Computed values

Neutral Al$_{\mathrm{Fe}}$ (13-fold site) in Al2 B1 Fe6 [P-62m] (27-atom cell, from the pure elements) was studied in PBEsol, where its defect formation energy equals 0.1 eV.